## fluorinated monoclinic HfO2(001), 7.6 nm⁻² bridging F, then 0.9 nm⁻² O swapped for 2 F each, recoil ejection of HfF4 from the surface, kick along the outward normal to the group HfF4 as a whole with ligands that it shared with its neighbours, which has 3 Hf-O and 3 F-Hf bonds to the surface and whose Hf lies 1.70 Å below the highest atom, 1.06 nm² cell at 0 K, one trajectory after a recoil of 12.74 eV
r2SCAN molecular dynamics results
remark: may be off, as the trajectory didn't conserve energy well
backward pull on the HfF4 unit 16.79 fs into the trajectory: 6.11 eV/Å
backward pull on the HfF4 unit 37.59 fs into the trajectory: 5.06 eV/Å
backward pull on the HfF4 unit 58.58 fs into the trajectory: 4.16 eV/Å
backward pull on the HfF4 unit 85.58 fs into the trajectory: 3.00 eV/Å
backward pull on the HfF4 unit 117.35 fs into the trajectory: 1.15 eV/Å
backward pull on the HfF4 unit 154.68 fs into the trajectory: 0.77 eV/Å